{"compound": "the reaction (CH3)3CNH2* → CH3C(CH2)(CH3)NH2* + H* on Mo(110) precovered with 3.6 PF3 per nm²", "system": "1.12 nm² cell", "method": "RPBE//rev-vdW-DF2", "reaction barrier measured from the adsorbed reactant [eV]": 0.82, "TS energy shift, covered minus clean surface, gas-referenced [eV]": 0.04}
{"compound": "the reaction CCHCHCHC* → CCHCHCC* + H* on Al/Ni-terminated NiAl(110)", "method": "RPBE//rev-vdW-DF2", "remark": "a much lower path may exist", "reaction barrier measured from the adsorbed reactant [eV]": 2.31}